Simulation summary

rev-vdW-DF2 predicts that the reaction Ti(CH3)2Cp2* → Ti(cyclo[CCHCHCHCH])(CH3)2(Cp)* + H* on Si-terminated C49-TiSi2(021) (axes a < c < b) (remark: the barrier may be far too high, as the path may not begin at the reactant's lowest pose) has a stretched C-H bond length in the TS geometry (bond breaking) of 1.63 angstrom, a ν‡ (magnitude of the imaginary frequency, fixed slab) of 1016 cm⁻¹, a net Bader charge on the adsorbate in the activated complex of -0.68 e and an E_ZPE(TS) − E_ZPE(IS) of -0.22 eV.
rev-vdW-DF2 predicts that the reaction CHNH* → CNH* + H* on Al/Rh-terminated RhAl(110) has a stretched C-H bond length in the TS geometry (bond breaking) of 1.57 angstrom, a ν‡ (magnitude of the imaginary frequency, fixed slab) of 782 cm⁻¹, a net Bader charge on the adsorbate in the activated complex of -0.70 e and an E_ZPE(TS) − E_ZPE(IS) of -0.17 eV.
rev-vdW-DF2 gives the reaction CH3C(CH2)CH3* → CH3C(CH)CH3* + H* on Ru(10-11) a stretched C-H bond length in the TS geometry (bond breaking) of 1.59 angstrom, a ν‡ (magnitude of the imaginary frequency, fixed slab) of 895 cm⁻¹, a net Bader charge on the adsorbate in the activated complex of -0.38 e and an E_ZPE(TS) − E_ZPE(IS) of -0.14 eV.
rev-vdW-DF2 gives CH₃OH* → CH₂OH* + H* on the Si-terminated tetragonal MoSi₂(112) surface a stretched C-H bond length in the TS geometry (bond breaking) of 1.50 angstrom, a ν‡ (magnitude of the imaginary frequency, fixed slab) of 1217 cm⁻¹, a net Bader charge on the adsorbate in the activated complex of -0.39 e and an E_ZPE(TS) − E_ZPE(IS) of -0.19 eV.
rev-vdW-DF2 gives the reaction CH2CH* → CH2C* + H* on Ni-terminated δ-Ni2Si(100) (axes b < a < c) a stretched C-H bond length in the TS geometry (bond breaking) of 1.67 angstrom, a ν‡ (magnitude of the imaginary frequency, fixed slab) of 675 cm⁻¹, a net Bader charge on the adsorbate in the activated complex of -0.85 e and an E_ZPE(TS) − E_ZPE(IS) of -0.17 eV.
rev-vdW-DF2 gives CH₃CCCCH₃* → CH₃CCCCH₂* + H* on Mo(110) a stretched C-H bond length in the TS geometry (bond breaking) of 1.60 angstrom, a ν‡ (magnitude of the imaginary frequency, fixed slab) of 1045 cm⁻¹, a net Bader charge on the adsorbate in the activated complex of -1.77 e and an E_ZPE(TS) − E_ZPE(IS) of -0.16 eV.
rev-vdW-DF2 predicts that the reaction HCO* → CO* + H* on Rh(111) precovered with 6.0 CO per nm² (1.01 nm² cell) has a stretched C-H bond length in the TS geometry (bond breaking) of 1.19 angstrom, a ν‡ (magnitude of the imaginary frequency, fixed slab) of 351 cm⁻¹, a net Bader charge on the adsorbate in the activated complex of -0.27 e and an E_ZPE(TS) − E_ZPE(IS) of -0.10 eV.
rev-vdW-DF2 predicts that CH₃CH₂OH* → CH₃CHOH* + H* on Ir(111) has a stretched C-H bond length in the TS geometry (bond breaking) of 1.60 angstrom, a ν‡ (magnitude of the imaginary frequency, fixed slab) of 757 cm⁻¹, a net Bader charge on the adsorbate in the activated complex of 0.17 e and an E_ZPE(TS) − E_ZPE(IS) of -0.16 eV.
rev-vdW-DF2 gives the reaction (Cp)* → cyclo[CCHCHCHCH]* + H* on Ru/Si-terminated CsCl-type RuSi(110) (remark: the barrier may be too low, as DFT didn't follow the whole path) a stretched C-H bond length in the TS geometry (bond breaking) of 1.70 angstrom, a ν‡ (magnitude of the imaginary frequency, fixed slab) of 691 cm⁻¹, a net Bader charge on the adsorbate in the activated complex of -0.60 e and an E_ZPE(TS) − E_ZPE(IS) of -0.17 eV.
rev-vdW-DF2 predicts that the reaction Pt(MeCp)* → Pt(cyclo[C(CH2)CHCHCHCH])* + H* on Si-terminated PtSi(011) (axes b < a < c) has a stretched C-H bond length in the TS geometry (bond breaking) of 1.49 angstrom, a ν‡ (magnitude of the imaginary frequency, fixed slab) of 742 cm⁻¹, a net Bader charge on the adsorbate in the activated complex of -1.20 e and an E_ZPE(TS) − E_ZPE(IS) of -0.15 eV.
rev-vdW-DF2 predicts that the surface reaction C₂H₂(a) → CHC(a) + H(a) on the Al termination of θ-CuAl₂(001) in the presence of preadsorbed O (13.7 atoms per nm²) (1.46 nm² cell) (remark: the layer has a lower arrangement that the search missed; the surface itself rearranges; counts from the reactant's rearranged layer; may include a further rebuilding of the surface) has a stretched C-H bond length in the TS geometry (bond breaking) of 1.74 angstrom, a ν‡ (magnitude of the imaginary frequency, fixed slab) of 487 cm⁻¹, a net Bader charge on the adsorbate in the activated complex of -1.58 e and an E_ZPE(TS) − E_ZPE(IS) of -0.16 eV.
rev-vdW-DF2 gives the reaction CH3CCH3* + O* → CH3CCH2* + OH* on W(110) a stretched C-H bond length in the TS geometry (bond breaking) of 1.49 angstrom, a H–O distance in the transition state, forming bond of 1.28 angstrom, a ν‡ (magnitude of the imaginary frequency, fixed slab) of 1424 cm⁻¹, a net Bader charge on the adsorbate in the activated complex of -1.76 e and an E_ZPE(TS) − E_ZPE(IS) of -0.11 eV.
rev-vdW-DF2 gives the reaction CoCp2* → Co(cyclo[CCHCHCHCH])(Cp)* + H* on Co(0001) (remark: it probably has a faster way to split) a stretched C-H bond length in the TS geometry (bond breaking) of 1.52 angstrom, a ν‡ (magnitude of the imaginary frequency, fixed slab) of 809 cm⁻¹, a net Bader charge on the adsorbate in the activated complex of -0.01 e and an E_ZPE(TS) − E_ZPE(IS) of -0.18 eV.
rev-vdW-DF2 predicts that the reaction cyclo[C(CH3)CH2CH2CHCH]* → MeCpH* + H* on Pt(111) (MeCpH: 1-methylcyclopentadiene) has a stretched C-H bond length in the TS geometry (bond breaking) of 1.39 angstrom, a ν‡ (magnitude of the imaginary frequency, fixed slab) of 784 cm⁻¹, a net Bader charge on the adsorbate in the activated complex of 0.21 e and an E_ZPE(TS) − E_ZPE(IS) of -0.17 eV.
rev-vdW-DF2 predicts that the loss of one H atom from adsorbed CH₃CHNCH₃ to the Al/Ir-terminated IrAl(110) surface, leaving CH₃CNCH₃* and H* has a stretched C-H bond length in the TS geometry (bond breaking) of 1.24 angstrom, a ν‡ (magnitude of the imaginary frequency, fixed slab) of 136 cm⁻¹, a net Bader charge on the adsorbate in the activated complex of -0.42 e and an E_ZPE(TS) − E_ZPE(IS) of -0.12 eV.
rev-vdW-DF2 predicts that the reaction cyclo[C(CHCH3)CCHCHCH]* → cyclo[C(CCH3)CCHCHCH]* + H* on Ni/Si-terminated NiSi(111) has a stretched C-H bond length in the TS geometry (bond breaking) of 1.94 angstrom, a ν‡ (magnitude of the imaginary frequency, fixed slab) of 325 cm⁻¹, a net Bader charge on the adsorbate in the activated complex of -1.79 e and an E_ZPE(TS) − E_ZPE(IS) of -0.18 eV.
rev-vdW-DF2 predicts that the reaction Ru(tmm)* → Ru(CH2C(CH)CH2)* + H* on Al-terminated RuAl(100) (tmm: trimethylenemethane) (remark: the barrier may be too low, as DFT didn't follow the whole path) has a stretched C-H bond length in the TS geometry (bond breaking) of 1.40 angstrom, a ν‡ (magnitude of the imaginary frequency, fixed slab) of 704 cm⁻¹, a net Bader charge on the adsorbate in the activated complex of -2.26 e and an E_ZPE(TS) − E_ZPE(IS) of -0.18 eV.